Simulation summary

amorphous InGaZnO4 (cooled at 270 K/ps), O atom (bonded to 2 In and 1 Zn; 3.45 Å from the defect) at an O vacancy holding one H (charge -1; as H on metal; the missing O was bonded to 1 In and 3 Zn; nearest metals In at 1.6 Å, In at 1.8 Å, Zn at 2.0 Å, Zn at 3.6 Å and In at 3.9 Å) by HSE06 on r2SCAN geometries (remark: such values missed their lab check; a learned potential made the glass; metals trap two of the electrons, and in HSE06 such forms are almost never as stable as charge +1; includes a lasting rearrangement of the glass) -> nuclear quadrupole coupling constant C_Q of ¹⁷O 3.80 MHz
amorphous In-Ga-Zn-O (In:Ga:Zn = 4:1:1), O atom (bonded to 3 In and 1 Ga; 3.65 Å from the defect) at an O vacancy holding one H (charge -1; as H on metal; the missing O was bonded to 4 In; nearest metals Ga at 1.7 Å, In at 1.7 Å, In at 1.8 Å, In at 3.2 Å and Zn at 3.6 Å) by r²SCAN (remark: such values missed their lab check; a learned potential made the glass; it may ionize in a larger cell; metals trap two of the electrons, and in HSE06 such forms are almost never as stable as charge +1) -> nuclear quadrupole coupling constant C_Q of ¹⁷O 2.51 MHz, EFG asymmetry parameter η 0.84
amorphous In-Ga-Zn-O (In:Ga:Zn = 2:1:2), O atom (of a hydroxyl; neighbours In at 2.12 Å (which has 6 O), Zn at 2.15 Å (5 O), In at 2.34 Å (6 O); H at 1.005 Å; 1.0 Å from the defect) at interstitial H (charge +1; as a hydroxyl; nearest metals In at 2.5 Å, In at 2.7 Å, In at 2.8 Å, Zn at 2.8 Å and In at 2.9 Å) by r²SCAN (remark: such values missed their lab check; a learned potential made the glass; includes a lasting rearrangement of the glass) -> nuclear quadrupole coupling constant C_Q of ¹⁷O -3.94 MHz, EFG asymmetry parameter η 0.87
amorphous In-Ga-Zn-O (In:Ga:Zn = 10:1:1), O atom (bonded to 2 In and 1 Zn; 3.36 Å from the defect) at an O vacancy holding one H (charge -1; as H on metal; the missing O was bonded to 3 In; nearest metals In at 2.1 Å, In at 2.1 Å, In at 3.1 Å, In at 3.6 Å and Ga at 3.7 Å) by HSE06 on r2SCAN geometries (remark: such values missed their lab check; a learned potential made the glass; it may ionize in a larger cell; metals trap two of the electrons, and in HSE06 such forms are almost never as stable as charge +1; includes a lasting rearrangement of the glass) -> nuclear quadrupole coupling constant C_Q of ¹⁷O 4.97 MHz
amorphous ternary oxide containing indium and zinc in a mole ratio of 1 to 3, O atom (bonded to 2 In and 2 Zn; 2.99 Å from the defect) at an O vacancy holding two H (charge +2; as one H on metal and a hydroxyl; the missing O was bonded to 2 In and 2 Zn; nearest metals Zn at 1.8 Å, Zn at 2.3 Å, In at 2.5 Å, In at 2.6 Å and Zn at 2.8 Å) by r²SCAN (remark: such values missed their lab check; a learned potential made the glass) -> nuclear quadrupole coupling constant C_Q of ¹⁷O -2.94 MHz, EFG asymmetry parameter η 0.65
amorphous ternary oxide containing indium and zinc in a mole ratio of 1 to 1, O atom (bonded to 2 In and 1 Zn at 2.01 to 2.24 Å), pristine structure from quench run 1 by r2SCAN with semicore states (remark: such values missed their lab check; a learned potential made the glass) -> nuclear quadrupole coupling constant C_Q of ¹⁷O 1.55 MHz
amorphous In-Ga-Zn-O (In:Ga:Zn = 1:1:2), O atom (bonded to 2 In, 1 Ga and 1 Zn; 3.33 Å from the defect) at an O vacancy (charge 0; the missing O was bonded to 2 In and 2 Zn; nearest metals Zn at 1.7 Å, In at 1.8 Å, In at 2.5 Å, Zn at 2.6 Å and Zn at 3.5 Å) by r²SCAN (remark: such values missed their lab check; a learned potential made the glass) -> nuclear quadrupole coupling constant C_Q of ¹⁷O 4.84 MHz, EFG asymmetry parameter η 0.30
amorphous In-Ga-Zn-O (In:Ga:Zn = 3:1:2), O atom (bonded to 1 In and 3 Zn; 3.23 Å from the defect) at an O vacancy holding one H (charge -1; as H on metal; the missing O was bonded to 2 In and 2 Zn; nearest metals In at 1.3 Å, In at 1.7 Å, In at 2.8 Å, Zn at 3.8 Å and Ga at 3.8 Å) by HSE06 on r2SCAN geometries (remark: such values missed their lab check; a learned potential made the glass; metals trap two of the electrons, and in HSE06 such forms are almost never as stable as charge +1) -> nuclear quadrupole coupling constant C_Q of ¹⁷O -2.70 MHz
amorphous In-Ga-Zn oxide (In:Ga:Zn = 5:1:3), O atom (bonded to 2 In and 2 Zn; 2.82 Å from the defect) at interstitial H (charge -1; as H on metal; nearest metals Zn at 1.6 Å, Zn at 1.7 Å, Zn at 2.9 Å, In at 2.9 Å and Ga at 3.0 Å) by HSE06 on r2SCAN geometries (remark: such values missed their lab check; a learned potential made the glass; usually not the lowest form at this charge) -> nuclear quadrupole coupling constant C_Q of ¹⁷O -2.26 MHz
non-crystalline In₂O₃, O atom (bonded to 4 In at 2.10 to 2.42 Å), pristine structure from quench run 4 by r2SCAN with semicore states (remark: such values missed their lab check; a learned potential made the glass) -> nuclear quadrupole coupling constant C_Q of ¹⁷O 3.88 MHz
amorphous ternary oxide containing indium and gallium in a mole ratio of 2 to 1, O atom (bonded to 3 In and 1 Ga; 3.01 Å from the defect) at an O vacancy holding two H (charge +2; as one H on metal and a hydroxyl; the missing O was bonded to 3 In and 1 Ga; nearest metals In at 2.1 Å, Ga at 2.1 Å, In at 2.4 Å, In at 2.6 Å and In at 3.3 Å) by LAK on r2SCAN geometries (remark: such values missed their lab check; a learned potential made the glass) -> nuclear quadrupole coupling constant C_Q of ¹⁷O 2.33 MHz
amorphous In-Ga-Zn-O (In:Ga:Zn = 2:1:1), O atom (bonded to 3 In and 1 Ga; 3.00 Å from the defect) at an O vacancy holding two H (charge 0; as two H on metals; the missing O was bonded to 1 In, 1 Ga and 2 Zn; nearest metals In at 1.9 Å, Ga at 2.0 Å, Zn at 2.1 Å, Zn at 2.2 Å and Zn at 3.6 Å) by HSE06 on r2SCAN geometries (remark: such values missed their lab check; a learned potential made the glass; the sign means little, as η is near 1) -> nuclear quadrupole coupling constant C_Q of ¹⁷O -2.85 MHz
amorphous In-Ga-Zn-O (In:Ga:Zn = 3:1:1), O atom (bonded to 2 In and 2 Zn at 2.00 to 2.30 Å), pristine structure from quench run 2 by r2SCAN with semicore states (remark: such values missed their lab check; a learned potential made the glass; the sign means little, as η is near 1) -> nuclear quadrupole coupling constant C_Q of ¹⁷O 2.01 MHz
amorphous ternary oxide containing gallium and zinc in a mole ratio of 2 to 1, O atom (neighbours Ga at 1.85 Å (which has 4 O), Ga at 1.87 Å (3 O), Zn at 2.17 Å (6 O); 2.92 Å from the defect) at an O vacancy (charge 0; the missing O was bonded to 2 Ga and 1 Zn; nearest metals Ga at 1.5 Å, Ga at 1.7 Å, Zn at 2.2 Å, Ga at 3.2 Å and Ga at 3.3 Å) by HSE06 on r2SCAN geometries (remark: such values missed their lab check; a learned potential made the glass) -> nuclear quadrupole coupling constant C_Q of ¹⁷O -3.83 MHz, EFG asymmetry parameter η 0.60
non-crystalline Ga₂O₃, O atom (bonded to 3 Ga; 1.74 Å from the defect) at an O vacancy holding two H (charge +2; as one H on metal and a hydroxyl; the missing O was bonded to 3 Ga; nearest metals Ga at 1.8 Å, Ga at 1.9 Å, Ga at 2.4 Å, Ga at 3.1 Å and Ga at 3.5 Å) by HSE06 on r2SCAN geometries (remark: such values missed their lab check; a learned potential made the glass) -> nuclear quadrupole coupling constant C_Q of ¹⁷O 5.50 MHz
amorphous In-Ga-Zn-O (In:Ga:Zn = 2:1:3), O atom (bonded to 2 In and 2 Zn at 1.97 to 2.22 Å), pristine structure from quench run 1 by HSE06 on r2SCAN geometries (remark: such values missed their lab check; a learned potential made the glass) -> nuclear quadrupole coupling constant C_Q of ¹⁷O -2.57 MHz